Calculated properties

r²SCAN+SOC run on LuNb2Al4 in I4/mmm, +2% biaxial strain in the (001) plane finished: DOS within ~0.2 eV of EF = 0.480 states/eV per atom, strain energy Es = 11.66 meV per atom, avg. in-plane stress (+ = tension) = 4.855 GPa
PET-OMAD-S (machine-learned potential) run on Cd3Be2STe4 in Cm finished: lowest zone-center optical phonon frequency (negative if imaginary) = 30.04 cm⁻¹
DFT (LDA) run on GaSiTe₃ in No. 12 finished: atomic volume = 28.1 Å^3/atom
PET-OMat-S (machine-learned potential) run on YCuSi in P63/mmc finished: bulk modulus B = 95 GPa